Simulation summary

According to PBEsol, the band of the Si-H stretch of SiH2 bonded to C and Ge (2 modes per cell) at the reacting site after the step SiH3CH3(g) → SiH2CH3* + H* (at the two atoms of one dimer (bare Ge and bare Ge)) on (2×1) reconstruction of clean Ge(001) (in-plane cell area of 2.6 nm²) (remark: not checked against measurements; the product may have lower forms; rough, from few k-points) has an infrared intensity (per cell, summed over both in-plane directions) of 210 km/mol.
According to r2SCAN+rVV10, the reaction AlCl3(g) + NH2* → NH(AlCl2)* + HCl(g) (exchange with a surface group; the two bonds swap partners) at a surface Al atom on otherwise bare AlN(101̄0) surface (with H bound to one N next to the site, in a cell of 1.23 nm²) (remark: its k-points omit Γ, so the gap may be too wide) has a highest occupied level of the slab (before the step, relative to vacuum) of -5.49 eV, a lowest unoccupied level of the slab (before the step, relative to vacuum) of -2.35 eV, a highest occupied level of the slab (after the step, with any gaseous product gone, relative to vacuum) of -5.88 eV and a lowest unoccupied level of the slab (after the step, with any gaseous product gone, relative to vacuum) of -2.60 eV.
At the LC-ωPBE-D3(BJ)/SMD//B3LYP-D4 level, the aqueous cleavage of the Si-B bond of Si(OH)3-BH3⁻ (a cluster model of boron-doped silicon) by F⁻ (3 further explicit waters, etchant at 1 mol/L, dissociative path) (remark: this method missed its lab check; continuum solvation is poor at so high a charge) shows a Gibbs energy of the reactant complex relative to the separated reactants (25 °C) of 39.2 kJ/mol, a Gibbs energy of the first transition state relative to the separated reactants (H transfer, 25 °C) of 153.7 kJ/mol, a Gibbs energy of the first intermediate relative to the separated reactants (with the bond whole, 25 °C) of 65.3 kJ/mol, a Gibbs energy of the second transition state relative to the separated reactants (3 H transfers, 25 °C) of 92.0 kJ/mol, a Gibbs energy of the second intermediate relative to the separated reactants (with the bond broken and nothing in its place, 25 °C) of 67.5 kJ/mol and a Gibbs energy of the third transition state relative to the separated reactants (Si-F forms, 25 °C) of 97.2 kJ/mol.
According to harmonic transition-state theory on rev-vdW-DF2, MoBr₄(ads) → MoBr₃(ads) + Br(ads) on MoSi₂(112) (tetragonal, Si termination, H precoverage 7.3 nm⁻²) (in-plane cell area 1.24 nm²) (remark: this method missed its lab check on clean surfaces' barriers; the surface itself rearranges; the layer rearranges into a higher form than its reference, and a lower one may exist; may be too fast, as any rise to the separated fragments isn't counted) has a log10 of the forward rate constant in s⁻¹ (200 °C) of 11.9, a log10 of the forward rate constant in s⁻¹ (300 °C) of 12.0, a log10 of the forward rate constant in s⁻¹ (400 °C) of 12.0 and a log10 of the reaction probability per collision from the gas (300 °C, if the layer doesn't block it) of 0.0.
At the r2SCAN level, an O atom (bonded to 2 In, 1 Ga and 1 Zn at 1.94 to 2.27 Å) in amorphous 3:1:1 indium-gallium-zinc oxide (pristine, quenched model 7) (remark: such values missed their lab check; a learned potential made the glass; the sign means little, as η is near 1) shows a quadrupole coupling C_Q of ¹⁷O of 2.00 MHz and a field-gradient asymmetry η of 0.91.
At the r2SCAN level, an O atom (bonded to 3 Ga and 1 Zn at 1.95 to 2.09 Å) in amorphous gallium zinc oxide with an atomic Ga:Zn ratio of 2:1 (pristine, quenched model 5) (remark: such values missed their lab check; a learned potential made the glass) shows a quadrupole coupling C_Q of ¹⁷O of 1.92 MHz and a field-gradient asymmetry η of 0.48.
According to LAK on r2SCAN geometries, GaAlAs2 (P-4m2) with Si on 3.12% of the Al sites (3.4×10²⁰ cm⁻³) (ordered alloy, periodic array of neutral dopants, at the undoped r2SCAN lattice, no spin-orbit coupling) (remark: not checked against measurements) has a band velocity relative to the undoped band's (corrected for the array's band folding, at the Fermi surface) of 1, a spectral weight kept by the unfolded band (at the Fermi surface) of 92 %, a share of the band on Si (at the Fermi surface) of 2.8 % and a share of the band on the replaced atom before doping (at the Fermi surface) of 0.4 %.
At the PBEsol level, C on Te's site in ZnTe (space group F-43m) (charge -2) shows a distance from C to Zn (the 4 nearest Zn) of 1.97 Å and a stretching force constant between C and Zn (the 4 nearest Zn) of 8.7 eV/Å².
At the r2SCAN + transition-state theory level, Cl interstitial in amorphous Ga-Zn-O (Ga:Zn = 5:1) (mean across sites) (remark: a learned potential made the glass; not checked against measurements; a lower hop is often missed; one hop doesn't show how mobile it is) shows a log10 of the lowest-barrier hop's rate per second (charge -1, Cl moves to another place, at 100 °C) of -2.9, a log10 of the lowest-barrier hop's rate per second (charge -1, Cl moves to another place, at 250 °C) of 1.8 and a log10 of the lowest-barrier hop's rate per second (charge -1, Cl moves to another place, at 400 °C) of 4.4.
At the rev-vdW-DF2 level, the reaction cyclo[CCCHCHCHCH]* → cyclo[CCCCHCHCH]* + H* on Si/Ti-terminated Ti5Si3(0001) (remark: not checked against measurements; the program warned about an electronic state) shows a reaction energy (each species adsorbed separately) of -0.85 eV.
At the DD-RSH-CAM level, Ir incorporated on the Ga sublattice in corundum-type Ga₂O₃ shows an emission width at 300 K (hole capture at charge 0) of 0.64 eV.
According to HSE06 on r2SCAN geometries, a lattice S atom given an initial recoil energy in MoS₂ (2H, 3-fold Mo-coordinated PKA, 150 atoms, T = 0 K, r2SCAN+rVV10 lattice constants, PKA direction [0.8 -1 0.2 -0.14] at 60° to a bond, impact parameter 1.4 Å on the S atom 2.8 Å ahead, one run, E_PKA = 13.1 eV) (remark: not checked against measurements) has an energy stored in the relaxed damage of 6.06 eV.
According to LAK on r2SCAN geometries, heavily carbon-doped GaAlAs₂ (P-4m2) with 12.5% aluminum-site substitution (1.4×10²¹ cm⁻³) (ordered alloy, periodically repeated neutral dopants, lattice constants fixed at the undoped r2SCAN values, no SOC) (remark: not checked against measurements) has an energy of the conduction valley at Γ relative to the band edge (undoped host) of 0.142 eV, an energy of the conduction valley at 0.94 of the way from Γ to M relative to the band edge (undoped host) of 0.247 eV and a change on doping in the energy of the conduction valley at 0.94 of the way from Γ to M relative to the band edge of 0.056 eV.
At the r2SCAN ΔSCF on r2SCAN+rVV10 geometries level, a C atom (bonded to 3 C) of intact adsorbed Ru(EtCp)2 on bare Si₀.₅Ge₀.₅(100) in the p(2×2) buckled-dimer reconstruction (at a coverage of 0.82/nm²) (remark: not checked against measurements; one random arrangement of the alloy; partly dissociated, with a bond stretched by over 18%; less sure, as electrons probably drifted into a level that the hole pulls down) shows a core-level C 1s binding-energy shift (relative to C bonded to 3 C and Ru in gaseous Ru(EtCp)2) of -0.81 eV and a final-state (screening) part of the C 1s shift (relative to C bonded to 3 C and Ru in gaseous Ru(EtCp)2) of -1.86 eV.
At the r2SCAN with half a core hole level, an O atom (neighbours Zn at 1.82 Å (which has 3 O), Zn at 1.86 Å (4 O), Zn at 1.97 Å (4 O); 3.28 Å from the defect) at an O vacancy (charge 0; the missing O was bonded to 2 Ga and 2 Zn; nearest metals Ga at 1.4 Å, Ga at 1.6 Å, Zn at 2.3 Å, Zn at 2.8 Å and Zn at 2.9 Å) in amorphous gallium zinc oxide with an atomic Ga:Zn ratio of 1:1 (broadening of 1 eV, energy axis shifted so the ZnO peak matches experiment) (remark: such values missed their lab check; a learned potential made the glass) shows an onset of the O K-edge absorption (where the cross-section reaches 0.25 Mb) of 531.06 eV, a centroid of the O K-edge absorption (over 528 to 548 eV) of 538.95 eV, a peak energy of the O K-edge absorption (1st of 3 peaks) of 537.9 eV, a peak energy of the O K-edge absorption (2nd of 3 peaks) of 542.3 eV and a peak energy of the O K-edge absorption (3rd of 3 peaks) of 544.8 eV.
At the HSE06 on r2SCAN geometries level, a Zn atom (bonded to 4 O; 3.52 Å from the defect) at an O vacancy (charge +2; the missing O was bonded to 1 In and 2 Zn; nearest metals Zn at 2.1 Å, Zn at 2.1 Å, In at 2.5 Å, In at 3.4 Å and Zn at 3.5 Å) in amorphous indium zinc oxide with an atomic In:Zn ratio of 1:1 (remark: such values missed their lab check; a learned potential made the glass) shows a quadrupole coupling C_Q of ⁶⁷Zn of 12.2 MHz.
According to r2SCAN, an O atom (bonded to 3 Ga; 2.83 Å from the defect) at an O vacancy holding one H (charge -1; as H on metal; the missing O was bonded to 1 In and 2 Ga; nearest metals Ga at 1.8 Å, Ga at 2.0 Å, In at 2.5 Å, Zn at 3.3 Å and Ga at 3.4 Å) in amorphous 1:4:1 indium-gallium-zinc oxide (remark: not checked against measurements; a learned potential made the glass; it may ionize in a larger cell; metals trap two of the electrons, and in HSE06 such forms are almost never as stable as charge +1; without the cell's charged background, about 0.2 eV higher per unit of positive charge; with the core hole its sign may differ) has an initial-state O 1s binding-energy shift (relative to its element's mean in the defect-free film) of 0.36 eV and an initial-state O 1s binding-energy shift (relative to the same atom without the defect) of -0.04 eV.
At the optB88-vdW//rev-vdW-DF2 level, the reaction Al(Me-amd)I2* → Al(Me-amd)I* + I* on Al/Cu-terminated θ-CuAl2(101) (Me-amd: N,N'-dimethylacetamidinate) (remark: the same calculation in rev-vdW-DF2 missed its lab check; the saddle has no imaginary mode on a rigid slab) shows an activation barrier from the adsorbed reactant of 0.08 eV and an energy of the transition state relative to the gas-phase reactant of -1.75 eV.
According to ωB97M-V//ωB97X-D3(BJ), the gas-phase protolysis MnCp2 + HI → MnCpI + CpH (remark: this method missed its lab check on activation energies; a ground state's spin is unsure) has an activation enthalpy at 298 K (from separated reactants, sextet path) of 18.9 kJ/mol.
At the rev-vdW-DF2 level, the bond-breaking step MoF₆* → MoF₅* + fluorine adatom on molybdenum (321) with a preadsorbed CH₃ density of 5.4 nm⁻² (in-plane cell area 1.11 nm²) (remark: this method missed its lab check on clean surfaces' barriers; it may split as it lands; further bonds break past the saddle) shows an activation barrier from the adsorbed reactant of 0.00 eV.
At the HSE06 ΔSCF level, an O atom (bonded to 2 Si at 1.60 Å with an angle of 153°; 2.3 Å from the defect's centre; 1.9 Å into the amorphous SiO2 from the SiO2/HfO2 interface nearest the channel's lower face) at interstitial H (charge -1; 0.6 Å into the amorphous SiO2 from the SiO2/HfO2 interface nearest the channel's lower face) in a stack of HfO₂-on-SiO₂ dielectric stack on the (110) surface of silicon (remark: atoms' shifts narrowly missed their lab check; one small model of the interface) shows a core-level O 1s binding-energy shift (relative to the same atom without the defect) of -0.76 eV.
According to rev-vdW-DF2, the reaction NiCp(NO)(g) + 1/2 Si2H6(g) → NiSi(s) + 4/5 CpH(g) + CO(g) + 1/10 H2(g) + NH3(g) (remark: this method missed its lab check, putting depositions too far uphill) has an electronic reaction energy of -2.90 eV, a reaction free energy with each gas at 1 bar (200 °C) of -3.71 eV, a reaction free energy with each gas at 1 bar (300 °C) of -3.91 eV and a reaction free energy with each gas at 1 bar (400 °C) of -4.10 eV.
According to r2SCAN ΔSCF on r2SCAN+rVV10 geometries, a C atom (bonded to H and 2 C, and to N of the surface) of intact adsorbed Ru(EtCp)2 on clean β-Si₃N₄(0001) surface (at a coverage of 0.67/nm²) (remark: not checked against measurements; the surface is metastable, as it has a lower form; partly dissociated, with a bond stretched by over 18%) has a core-level C 1s binding-energy shift (relative to C bonded to H, 2 C and Ru in gaseous Ru(EtCp)2, 1.43, 1.43 and 2.18 Å from its heavy neighbours) of 1.38 eV, an initial-state part of the C 1s shift (relative to C bonded to H, 2 C and Ru in gaseous Ru(EtCp)2, 1.43, 1.43 and 2.18 Å from its heavy neighbours) of 2.29 eV and a final-state (screening) part of the C 1s shift (relative to C bonded to H, 2 C and Ru in gaseous Ru(EtCp)2, 1.43, 1.43 and 2.18 Å from its heavy neighbours) of -0.91 eV.
According to r2SCAN, Ag incorporated on the C sublattice in V₂AlC (space group P6₃/mmc, no. 194) (remark: not checked against measurements) has a solution energy (against bulk Ag and diamond) of 8.16 eV.
According to r2SCAN, Pca2₁ HfO₂ with 6.25% Y on cation sites, compensated by vacancies on 1.56% of O sites (Hf₃₀Y₂O₆₃ SQS (one configuration), (111) film strained biaxially by -2%, collective polarization reversal, o-t-o path) (remark: not checked against measurements) has a switching barrier of 54.1 meV per formula unit, an energy of the reversed state relative to the start, with the dopants left in place of 20.4 meV per formula unit and a spontaneous polarization (half the charge switched along c) of 50.6 μC/cm².
According to LC-ωPBE-D3(BJ)/SMD//B3LYP-D4, the aqueous cleavage of the Si-P bond of Si(OH)3-PH2 (a cluster model of phosphorus-doped silicon) by OH⁻ (3 further explicit waters, etchant at 1 mol/L, associative path) (remark: this method missed its lab check) has a Gibbs energy of the reactant complex relative to the separated reactants (25 °C) of -8.4 kJ/mol, a Gibbs energy of the first transition state relative to the separated reactants (Si-O forms and H transfer, 25 °C) of 45.9 kJ/mol, a Gibbs energy of the first intermediate relative to the separated reactants (adduct, 25 °C) of 16.2 kJ/mol, a Gibbs energy of the second intermediate relative to the separated reactants (with the bond broken and a new group on the center, 25 °C) of -26.7 kJ/mol, a Gibbs energy of the third transition state relative to the separated reactants (H transfer, 25 °C) of -15.5 kJ/mol and a Gibbs energy of the product complex relative to the separated reactants (25 °C) of -82.9 kJ/mol.
According to B3LYP-D4/C-PCM, the first activated complex formed as H₃PO₄ splits the aluminum–nitrogen bond of AlCl₂(H₂O)-NH₂ (a cluster mimicking AlN) in aqueous solution (3 further explicit waters, etchant at 1 mol/L, a path on which the metal first binds the new group; at this point: Al-O forms) has a Al-N distance (bond to the leaving group) of 1.972 Å, a magnitude of the imaginary frequency of 40 cm-1, a Al-O distance (forming bond) of 3.067 Å and an angle between the forming bond and the bond to the leaving group of 67 degrees.
At the RPBE ΔSCF on r2SCAN+rVV10 geometries level, a C atom (in CO; bonded to O, and to 3 Ir of the surface) of the adsorbed product of the step CCTBA → CO* + C11H10Co2O5* (CCTBA dissociates at its Co-C bond) on bare Ir(111) (coverage 0.98 per nm²) (remark: its lab check passed, but had no case like this; the product may have lower forms) shows a core-level C 1s binding energy (from the Fermi level, calibrated to one measured line) of 285.40 eV.
According to ωB97M-V/SMD//B3LYP-D4, the second transition state in the aqueous cleavage of the Si-N bond of Si(NH2)(OH)2-N(SiH3)2 (a cluster model of silicon nitride) by H3PO4 with H3O⁺ (3 further explicit waters, etchant at 1 mol/L, its parts already together, associative path; at this point: 2 H transfers) has a Si-N Wiberg bond order (bond to the leaving group) of 0.56, an intrinsic atomic orbital charge on the central Si of 1.81 e and an intrinsic atomic orbital charge on the leaving N of -1.27 e.
At the one-shot HSE06 on r2SCAN+rVV10 orbitals and geometries level, a free-standing HfO₂ slab (parent phase: polar orthorhombic Pca21, orientation: (111), cation layers: 6) (polar axis c, with 1 × (OH⁻ added on the positive face and H⁺ added on the negative face), doped with 2 N for O and 1 O vacancy per 45 Å² cell, dopants in the outermost cation layer at the polarization's negative face) (remark: not checked against measurements; includes a lasting rearrangement of the host) shows a solution energy (taking up NH3 and giving off H2O) of 2.241 eV per N.
At the HSE06 on r2SCAN geometries level, an O atom (bonded to 1 In and 2 Ga; 3.16 Å from the defect) at interstitial H (charge -1; as a hydroxyl; nearest metals Zn at 2.5 Å, Zn at 2.5 Å, Ga at 2.6 Å, Ga at 2.6 Å and Ga at 2.9 Å) in amorphous 1:2:1 indium-gallium-zinc oxide (remark: such values missed their lab check; a learned potential made the glass; metals trap two of the electrons, and in HSE06 such forms are almost never as stable as charge +1; includes a lasting rearrangement of the glass) shows a quadrupole coupling C_Q of ¹⁷O of 6.60 MHz.
At the HSE06-D3(BJ)//r2SCAN+rVV10 with a CCSD(T) cluster correction level, the reaction O-AlEt2* + N2H4 → O-AlEt(NHNH2)* + C2H6 (co-reactant's ligand exchange; following O-H* + AlEt3 → O-AlEt2* + C2H6; the grafted Al is bonded to one O and one OH of the surface) on α-cristobalite SiO2(101) with 4.9 single silanols per nm² (1.63 nm² cell) (remark: not checked against measurements; includes a rearrangement of the surface) shows an adsorption energy before reaction (negative if bound) of -1.19 eV.